DFT results

cubic germanium (Fd-3m), tensile axis ∥ [211], all other σij = 0 | HSE06 on r2SCAN geometries (remark: the same calculation in r2SCAN missed its lab check) | ideal tensile strength estimated at the r2SCAN peak strain 15.3 GPa
cubic gallium(III) arsenide (F-43m), uniaxial tension along [111] superimposed on a constant hydrostatic tensile stress of 2 GPa, other stress components relaxed, stress and strain relative to the hydrostatic state | DFT-PBEsol (remark: not checked against measurements) | ideal tensile strength σ_ideal at the first Cauchy stress maximum 10.5 GPa | ε_eng at peak tensile stress 15 %
Hg substituting for Al at the Σ7 (321)[-111] symmetric tilt grain boundary in fcc Al, 0.30 nm² of boundary per Hg atom, tensile test along the boundary normal at T = 0 K, in-plane lattice constants held fixed, 52-site bicrystal, shortest in-plane dimension 4.9 Å, boundary separation 14 Å | RPBE (remark: not checked against measurements; a rearranged structure's, as it gave way in part first, so it may depend much on the loading steps; usually a few % past an instability) | ideal tensile strength (maximum normal stress) 5.2 GPa
hexagonal silicon carbide (P63mc), 4H polytype, [2-1-13] uniaxial tension, all other stress components zero | DFT (r2SCAN) (remark: this method missed its lab check) | ideal tensile strength σ_ideal at the first Cauchy stress maximum 50.1 GPa | σ_ideal/E 0.096
tetragonal zirconium dioxide (P42/nmc), tetragonal structure, in tension along [001], other stresses relaxed | HSE06 on r2SCAN geometries (remark: the same calculation in r2SCAN missed its lab check; in r2SCAN an instability sets in before the peak) | ideal tensile strength estimated at the r2SCAN peak strain 16.9 GPa
cubic calcium fluoride (Fm-3m), cubic fluorite phase, [110] tensile loading, zero lateral and shear stresses | DFT (r2SCAN) (remark: this method missed its lab check; in r2SCAN an instability sets in before the peak) | ideal tensile strength σ_ideal at the first Cauchy stress maximum 12.8 GPa | σ_ideal/E 0.124
Si (Fd-3m), ordered alloy with In on 1 of 16 Si sites, neutral Si15In cell of symmetry F-43m, in tension along [111], other stresses relaxed | DFT (r2SCAN) (remark: not checked against measurements; earlier instabilities weren't tested) | ideal tensile strength σ_ideal at the first Cauchy stress maximum 18.1 GPa | ε_eng at peak tensile stress 17.5 % | Δσ_ideal/σ_ideal(pure host) -15.4 %
hexagonal tantalum mononitride (P-6m2), isostructural with WC, tensile axis [2-1-10], superposed isotropic tensile stress held at 2 GPa, remaining stresses relaxed, stress and strain with respect to the hydrostatically expanded crystal | DFT-PBEsol (remark: not checked against measurements) | ideal tensile strength σ_ideal at the first Cauchy stress maximum 64.0 GPa | ε_eng at peak tensile stress 25 %
cubic gallium(III) phosphide (F-43m), tensile axis ∥ [100], all other σij = 0 | RPBE (remark: the same calculation in r2SCAN missed its lab check) | ideal tensile strength σ_ideal at the first Cauchy stress maximum 22.3 GPa
trigonal silicon dioxide (P3121), α-quartz phase, tensile loading in the [0001] direction, remaining stresses relaxed to zero | RPBE (remark: the same calculation in r2SCAN missed its lab check; in r2SCAN an instability sets in before the peak) | ideal tensile strength σ_ideal at the first Cauchy stress maximum 65.8 GPa
indium(III) phosphide (F-43m), ordered alloy with scandium at a site fraction x = 1/8 on the indium sublattice, electrically neutral F-43m cell of In7ScP8, tensile test along [111], fully relaxed apart from the imposed strain | DFT-PBEsol (remark: not checked against measurements; earlier instabilities weren't tested) | ideal tensile strength σ_ideal at the first Cauchy stress maximum 12.1 GPa | ε_eng at peak tensile stress 17.5 % | Δσ_ideal/σ_ideal(pure host) -3.6 %
cubic molybdenum (Im-3m), uniaxial tension along [100] superimposed on a constant hydrostatic pressure of 4 GPa, other stress components relaxed, stress and strain relative to the hydrostatic state | RPBE (remark: not checked against measurements) | ideal tensile strength σ_ideal at the first Cauchy stress maximum 28.5 GPa | ε_eng at peak tensile stress 12.5 %
cubic rhodium metal (Fm-3m), uniaxial tension along [100] superimposed on a constant hydrostatic pressure of 8 GPa, other stress components relaxed, stress and strain relative to the hydrostatic state | DFT (r2SCAN) (remark: not checked against measurements; run without spin, though a magnetic state lies lower at the highest stress; in r2SCAN an instability sets in before the peak) | ideal tensile strength σ_ideal at the first Cauchy stress maximum 42.7 GPa | ε_eng at peak tensile stress 32.5 %
aluminum nitride (P63mc), ordered alloy with yttrium at a site fraction x = 1/6 on the aluminum sublattice, wurtzite phase, neutral Al5YN6 cell with P31m symmetry, under uniaxial tensile stress in the [0001] direction | DFT-PBEsol (remark: not checked against measurements; earlier instabilities weren't tested) | ideal tensile strength σ_ideal at the first Cauchy stress maximum 31.9 GPa | ε_eng at peak tensile stress 15.6 % | Δσ_ideal/σ_ideal(pure host) -22.3 %
Σ3 (111)[1-10] symmetric tilt grain boundary in fcc Cu, elongated perpendicular to the interface at 0 K, in-plane lattice constrained, 12-site bicrystal, least width 2.5 Å, interfaces separated by 12 Å, 450 eV cutoff | RPBE (remark: not checked against measurements; usually a few % past an instability) | ideal tensile strength (maximum normal stress) 18.8 GPa
cubic ruthenium monosilicide (Pm-3m), tensile axis ∥ [110], all other σij = 0 | DFT (r2SCAN) (remark: this method missed its lab check; in r2SCAN an instability sets in before the peak) | ideal tensile strength σ_ideal at the first Cauchy stress maximum 32.5 GPa | σ_ideal/E 0.135
hexagonal ruthenium metal (P63/mmc), uniaxial tension along [2-1-10] superimposed on a constant hydrostatic tensile stress of 2 GPa, other stress components relaxed, stress and strain relative to the hydrostatic state | DFT (r2SCAN) (remark: not checked against measurements) | ideal tensile strength σ_ideal at the first Cauchy stress maximum 30.2 GPa | ε_eng at peak tensile stress 12.5 %
tetragonal diplatinum silicide (I4/mmm), tensile axis ∥ [110], all other σij = 0 | DFT-PBEsol (remark: the same calculation in r2SCAN missed its lab check) | ideal tensile strength σ_ideal at the first Cauchy stress maximum 5.88 GPa
Σ9 (114)[1-10] symmetric tilt grain boundary in bcc W, elongated perpendicular to the interface at 0 K, in-plane lattice constrained, 34-site bicrystal, least width 4.5 Å, interfaces separated by 13 Å, 520 eV cutoff | DFT-PBEsol (remark: not checked against measurements; usually a few % past an instability) | ideal tensile strength (maximum normal stress) 35.9 GPa
tetragonal molybdenum disilicide (I4/mmm), C11b-type, [101] tensile loading, transverse and shear stresses relaxed | DFT-PBEsol (remark: the same calculation in r2SCAN missed its lab check; in r2SCAN an instability sets in before the peak) | ideal tensile strength σ_ideal at the first Cauchy stress maximum 36.4 GPa
cubic carbon (Fd-3m), uniaxial tension along [111] superimposed on a constant hydrostatic pressure of 4 GPa, other stress components relaxed, stress and strain relative to the hydrostatic state | RPBE (remark: not checked against measurements) | ideal tensile strength σ_ideal at the first Cauchy stress maximum 83.1 GPa | ε_eng at peak tensile stress 12.5 %
cubic indium(III) antimonide (F-43m), tensile axis ∥ [111], all other σij = 0 | DFT-PBEsol (remark: the same calculation in r2SCAN missed its lab check) | ideal tensile strength σ_ideal at the first Cauchy stress maximum 8.19 GPa
BaTiO3 (P4mm), tetragonal perovskite structure, in tension along [110], other stresses relaxed | DFT-PBEsol (remark: the same calculation in r2SCAN missed its lab check; in r2SCAN the structure is unstable, or nearly so, even before it's strained; another distortion may set in much earlier; earlier instabilities weren't tested) | ideal tensile strength σ_ideal at the first Cauchy stress maximum 49.9 GPa
In (I4/mmm), body-centred tetragonal structure, in tension along [001], other stresses relaxed | DFT (r2SCAN) (remark: this method missed its lab check; in r2SCAN the structure is unstable, or nearly so, even before it's strained; earlier instabilities weren't tested) | ideal tensile strength σ_ideal at the first Cauchy stress maximum 4.57 GPa | σ_ideal/E 0.423